First-principles data

formula & space group & theory & remark & energy of mixing from LiLaO2 and LiSbO2 in the P4/nmm structure [meV/atom] \\
\hline
La$_{3}$Li$_{4}$SbO$_{8}$ & No. 107 & r2SCAN & doubtful: the cell and its end members may not have kept one structure & 17.39 \\